First-principles data

| formula | system | method | electron work function [eV] |
|---|---|---|---|
| Heusler CuAuZn₂ | (110) face, terminated by CuAuZn₂ over CuAuZn₂ | r²SCAN | 4.80 |